## L12 CrPt3 [Pm-3m], Zn replacing Pt (Zn_Pt), sublattice concentration 1/24
EV93 results
density of states within about 0.4 eV of the Fermi energy: 1.027 states/eV per atom
spin polarisation near the Fermi level: 60.66 %
net μ_spin per cell: 22.22 Bohr magnetons
maximum site-projected spin moment: 2.924 Bohr magnetons